First-principles data

| compound | symmetry | case | functional | remark | result |
|---|---|---|---|---|---|
| one W atom on suspended single-layer 1T-PtS2 with a closest-spaced pair of V_S, one per face | - | - | rev-vdW-DF2 on r²SCAN+rVV10 geometries | the same calculation in r2SCAN+rVV10 missed its lab check; the empty opening is metastable; a lower state that displaces an atom of the sheet isn't counted | E_ads at the most favorable site, referenced to the isolated atom, positive for binding 6.93 eV |
| one W atom on free-standing graphene with a divacancy whose 4 rim atoms are each terminated by one H | - | - | r²SCAN+rVV10 | this method missed its lab check; a lower state that displaces an atom of the sheet isn't counted | E_ads at the most favorable site, referenced to the isolated atom, positive for binding 0.76 eV; E_f at the lowest-energy site (μ_W = bulk W) 7.60 eV; relative energy of the deepest site (zero: adatom on pristine sheet) -0.17 eV |
| one Li atom on free-standing graphene with a divacancy whose 4 rim atoms each carry one H | - | - | RPBE on r²SCAN+rVV10 geometries | the same calculation in r2SCAN+rVV10 missed its lab check | E_ads at the most favorable site, referenced to the isolated atom, positive for binding 1.11 eV; penetration transition-state energy vs. free atom -0.64 eV; relative energy of the deepest site (zero: adatom on pristine sheet) -0.08 eV; transition-state energy for passing through the sheet, relative to an adatom on the pristine sheet 0.39 eV |
| one gold atom on an unsupported hexagonal BN monolayer with a 21.8° tilt boundary of five- and seven-membered rings, with B-B bonds | - | - | HSE06+rVV10 on r²SCAN+rVV10 geometries | the same calculation in r2SCAN+rVV10 missed its lab check | E_ads at the most favorable site, referenced to the isolated atom, positive for binding 1.09 eV; penetration transition-state energy vs. free atom 3.69 eV; relative energy of the deepest site (zero: adatom on pristine sheet) -0.76 eV; transition-state energy for passing through the sheet, relative to an adatom on the pristine sheet 4.02 eV |
| Au single atom + V_Se(top) in free-standing GaSe monolayer | - | - | RPBE on r²SCAN+rVV10 geometries | the same calculation in r2SCAN+rVV10 missed its lab check | E_ads at the most favorable site, referenced to the isolated atom, positive for binding 2.16 eV; relative energy of the deepest site (zero: adatom on pristine sheet) -1.91 eV |
| lone Ru atom on a substrate-free pristine 1H-MoSe2 single layer | - | - | RPBE on r²SCAN+rVV10 geometries | the same calculation in r2SCAN+rVV10 missed its lab check; a lower state that displaces an atom of the sheet isn't counted | E_ads at the most favorable site, referenced to the isolated atom, positive for binding 1.91 eV |
| one Ru atom on free-standing monolayer 1H-TaS2 with one Ta vacancy | - | - | rev-vdW-DF2 | the same calculation in r2SCAN+rVV10 missed its lab check | E_ads at the most favorable site, referenced to the isolated atom, positive for binding 11.64 eV; E_f at the lowest-energy site (μ_Ru = bulk Ru) -4.48 eV; relative energy of the deepest site (zero: adatom on pristine sheet) -6.34 eV |
| one Al atom on a free-standing 1H-MoTe2 sheet with an isolated Mo vacancy | - | - | r²SCAN+rVV10 | this method missed its lab check | E_ads at the most favorable site, referenced to the isolated atom, positive for binding 5.45 eV; E_f at the lowest-energy site (μ_Al = bulk Al) -1.72 eV; relative energy of the deepest site (zero: adatom on pristine sheet) -3.98 eV |
| one Hf atom on free-standing pristine monolayer 1H-WS2 | - | - | r²SCAN+rVV10 | this method missed its lab check; a lower state that displaces an atom of the sheet isn't counted | E_ads at the most favorable site, referenced to the isolated atom, positive for binding 2.17 eV; E_f at the lowest-energy site (μ_Hf = bulk Hf) 4.52 eV |
| Cu | Fm-3m | In-Rh complex formed by replacing two Cu atoms with one In and one Rh, 108-site supercell, 3.55 Å apart, on lattice sites 3.57 Å apart, sharing 4 host neighbours | RPBE on rescaled r²SCAN geometries | the same calculation in r2SCAN missed its lab check on indium's pairs in Cu and Ag | binding energy of the complex (positive if association is favoured) 0.058 eV |
| Ga adatom on free-standing graphene with a divacancy | - | - | RPBE on r²SCAN+rVV10 geometries | the same calculation in r2SCAN+rVV10 missed its lab check | E_ads at the most favorable site, referenced to the isolated atom, positive for binding 2.91 eV; penetration transition-state energy vs. free atom -0.93 eV; relative energy of the deepest site (zero: adatom on pristine sheet) -2.43 eV; transition-state energy for passing through the sheet, relative to an adatom on the pristine sheet -0.45 eV |
| lone Ta atom on a substrate-free pristine 1H-WS2 single layer | - | - | RPBE on r²SCAN+rVV10 geometries | the same calculation in r2SCAN+rVV10 missed its lab check; a lower state that displaces an atom of the sheet isn't counted | E_ads at the most favorable site, referenced to the isolated atom, positive for binding 2.11 eV |
| one Cu atom on free-standing monolayer 1H-WSe2 with a vacancy of one W and all its six Se neighbours | - | - | HSE06+rVV10 on r²SCAN+rVV10 geometries | the same calculation in r2SCAN+rVV10 missed its lab check; the empty opening is metastable | E_ads at the most favorable site, referenced to the isolated atom, positive for binding 4.15 eV; relative energy of the deepest site (zero: adatom on pristine sheet) -3.23 eV |
| Na/1H-WSe2 free-standing monolayer with a four-Se vacancy cluster made of two adjacent empty columns (one Na atom) | - | - | HSE06+rVV10 on r²SCAN+rVV10 geometries | the same calculation in r2SCAN+rVV10 missed its lab check | E_ads at the most favorable site, referenced to the isolated atom, positive for binding 2.40 eV; penetration transition-state energy vs. free atom -1.28 eV; relative energy of the deepest site (zero: adatom on pristine sheet) -1.67 eV; transition-state energy for passing through the sheet, relative to an adatom on the pristine sheet -0.55 eV |
| Al | Fm-3m | N-N pair (interstitial N), 108-site supercell, 3.20 Å apart, sharing no host neighbours, each N beside 4 Al | PBEsol on rescaled r²SCAN geometries | not checked against measurements; takes r2SCAN's k-mesh correction, which is too large for this functional; the interaction reaches far, so further shells and periodic images may matter | binding energy of the complex (positive if association is favoured) 0.168 eV |
| one indium atom on a suspended hexagonal BN single layer with one nitrogen monovacancy | - | - | RPBE on r²SCAN+rVV10 geometries | the same calculation in r2SCAN+rVV10 missed its lab check | E_ads at the most favorable site, referenced to the isolated atom, positive for binding 1.41 eV; penetration transition-state energy vs. free atom 4.06 eV; relative energy of the deepest site (zero: adatom on pristine sheet) -1.51 eV; transition-state energy for passing through the sheet, relative to an adatom on the pristine sheet 3.96 eV |
| one Y atom on a free-standing 1H-MoS2 sheet with an isolated Mo vacancy | - | - | r²SCAN+rVV10 | this method missed its lab check | E_ads at the most favorable site, referenced to the isolated atom, positive for binding 10.91 eV; penetration transition-state energy vs. free atom -7.43 eV; E_f at the lowest-energy site (μ_Y = bulk Y) -6.57 eV; energy at the through-sheet saddle point with respect to bulk yttrium -3.10 eV; relative energy of the deepest site (zero: adatom on pristine sheet) -8.27 eV; transition-state energy for passing through the sheet, relative to an adatom on the pristine sheet -4.79 eV |
| free-standing defect-free graphene with one Rh adatom, at 2% biaxial tensile strain | - | - | HSE06+rVV10 on r²SCAN+rVV10 geometries | the same calculation in r2SCAN+rVV10 missed its lab check | E_ads at the most favorable site, referenced to the isolated atom, positive for binding 1.47 eV; penetration transition-state energy vs. free atom 7.19 eV |
| one Pt atom on free-standing monolayer 1T-ZrS2 with two S vacancies, one in each face and as close as they can be | - | - | r²SCAN+rVV10 | this method missed its lab check; the empty opening is metastable | E_ads at the most favorable site, referenced to the isolated atom, positive for binding 7.07 eV; penetration transition-state energy vs. free atom -5.90 eV; E_f at the lowest-energy site (μ_Pt = bulk Pt) -0.96 eV; energy at the through-sheet saddle point with respect to bulk platinum 0.21 eV; relative energy of the deepest site (zero: adatom on pristine sheet) -2.09 eV; transition-state energy for passing through the sheet, relative to an adatom on the pristine sheet -0.92 eV |
| one Cr atom on a free-standing 1H-TaS2 sheet with an isolated Ta vacancy | - | - | r²SCAN+rVV10 on rev-vdW-DF2 geometries | this method missed its lab check; noisy, as this method makes the sheet falsely magnetic | E_ads at the most favorable site, referenced to the isolated atom, positive for binding 8.38 eV; relative energy of the deepest site (zero: adatom on pristine sheet) -5.31 eV |
| one Y atom on free-standing graphene with a divacancy whose 4 rim atoms are replaced by N | - | - | HSE06+rVV10 on r²SCAN+rVV10 geometries | the same calculation in r2SCAN+rVV10 missed its lab check | E_ads at the most favorable site, referenced to the isolated atom, positive for binding 8.53 eV; penetration transition-state energy vs. free atom -6.12 eV; relative energy of the deepest site (zero: adatom on pristine sheet) -6.84 eV; transition-state energy for passing through the sheet, relative to an adatom on the pristine sheet -4.43 eV |
| one Fe atom on suspended single-layer 1T-ZrS2 with a closest-spaced pair of V_S, one per face | - | - | r²SCAN+rVV10 | this method missed its lab check; the empty opening is metastable | E_ads at the most favorable site, referenced to the isolated atom, positive for binding 4.07 eV; penetration transition-state energy vs. free atom -2.53 eV; E_f at the lowest-energy site (μ_Fe = bulk Fe) 0.81 eV; energy at the through-sheet saddle point with respect to bulk iron 2.35 eV; relative energy of the deepest site (zero: adatom on pristine sheet) -0.10 eV; transition-state energy for passing through the sheet, relative to an adatom on the pristine sheet 1.44 eV |
| lone Sr atom on a substrate-free pristine 1H-TaS2 single layer | - | - | RPBE on rev-vdW-DF2 geometries | the same calculation in r2SCAN+rVV10 missed its lab check | E_ads at the most favorable site, referenced to the isolated atom, positive for binding 4.11 eV; penetration transition-state energy vs. free atom 2.45 eV |
| NiSi | Pnma | substitutional Pt-Pt pair on Ni sites, MnP type structure, 96-site supercell | r²SCAN | not checked against measurements | binding energy of the lowest-energy configuration found (positive = attractive) -0.005 eV |
| one Zn atom on free-standing monolayer 1H-WSe2 with two Se vacancies, one in each face and as close as they can be | - | - | RPBE on r²SCAN+rVV10 geometries | the same calculation in r2SCAN+rVV10 missed its lab check | E_ads at the most favorable site, referenced to the isolated atom, positive for binding -0.63 eV; penetration transition-state energy vs. free atom 2.74 eV; relative energy of the deepest site (zero: adatom on pristine sheet) 0.50 eV; transition-state energy for passing through the sheet, relative to an adatom on the pristine sheet 2.62 eV |
| one Rh atom on suspended single-layer 1T-HfSe2 with a closest-spaced pair of V_Se, one per face | - | - | HSE06+rVV10 on r²SCAN+rVV10 geometries | the same calculation in r2SCAN+rVV10 missed its lab check; the empty opening is metastable | E_ads at the most favorable site, referenced to the isolated atom, positive for binding 6.47 eV; penetration transition-state energy vs. free atom -5.16 eV; relative energy of the deepest site (zero: adatom on pristine sheet) -2.65 eV; transition-state energy for passing through the sheet, relative to an adatom on the pristine sheet -1.34 eV |
| one Re atom on a free-standing 1H-MoS2 sheet with an isolated Mo vacancy | - | - | rev-vdW-DF2 on r²SCAN+rVV10 geometries | the same calculation in r2SCAN+rVV10 missed its lab check; a second code binds it more weakly | E_ads at the most favorable site, referenced to the isolated atom, positive for binding 13.24 eV |
| single Mn atom on unsupported 1H-phase MoTe2 monolayer with one substitutional O at an upper-face Te site | - | - | RPBE on r²SCAN+rVV10 geometries | the same calculation in r2SCAN+rVV10 missed its lab check | E_ads at the most favorable site, referenced to the isolated atom, positive for binding 1.36 eV; penetration transition-state energy vs. free atom 0.11 eV; relative energy of the deepest site (zero: adatom on pristine sheet) -1.19 eV; transition-state energy for passing through the sheet, relative to an adatom on the pristine sheet 0.29 eV |
| one Ir atom on a free-standing 1H-TaS2 sheet with an isolated Ta vacancy | - | - | rev-vdW-DF2 | the same calculation in r2SCAN+rVV10 missed its lab check | E_ads at the most favorable site, referenced to the isolated atom, positive for binding 11.71 eV; penetration transition-state energy vs. free atom -7.27 eV; E_f at the lowest-energy site (μ_Ir = bulk Ir) -4.00 eV; energy at the through-sheet saddle point with respect to bulk iridium 0.44 eV; relative energy of the deepest site (zero: adatom on pristine sheet) -6.03 eV; transition-state energy for passing through the sheet, relative to an adatom on the pristine sheet -1.58 eV |
| Pd adatom on free-standing graphene with a divacancy | - | - | HSE06+rVV10 on r²SCAN+rVV10 geometries | the same calculation in r2SCAN+rVV10 missed its lab check | E_ads at the most favorable site, referenced to the isolated atom, positive for binding 4.41 eV; penetration transition-state energy vs. free atom -4.34 eV; relative energy of the deepest site (zero: adatom on pristine sheet) -3.22 eV; transition-state energy for passing through the sheet, relative to an adatom on the pristine sheet -3.15 eV |
| one Mg adatom on free-standing graphene with a H-saturated four-atom hole (one C and its three neighbours removed), one H per each of 6 edge atoms | - | - | rev-vdW-DF2 on r²SCAN+rVV10 geometries | the same calculation in r2SCAN+rVV10 missed its lab check | E_ads at the most favorable site, referenced to the isolated atom, positive for binding 0.25 eV; penetration transition-state energy vs. free atom 0.66 eV; relative energy of the deepest site (zero: adatom on pristine sheet) -0.10 eV; transition-state energy for passing through the sheet, relative to an adatom on the pristine sheet 0.81 eV |
| one Ni atom on free-standing monolayer 1H-WS2 with two neighbouring S vacancies in the upper face | - | - | r²SCAN+rVV10 | this method missed its lab check | E_ads at the most favorable site, referenced to the isolated atom, positive for binding 4.28 eV; penetration transition-state energy vs. free atom -0.58 eV; E_f at the lowest-energy site (μ_Ni = bulk Ni) 0.57 eV; energy at the through-sheet saddle point with respect to bulk nickel 4.27 eV; relative energy of the deepest site (zero: adatom on pristine sheet) -1.28 eV; transition-state energy for passing through the sheet, relative to an adatom on the pristine sheet 2.41 eV |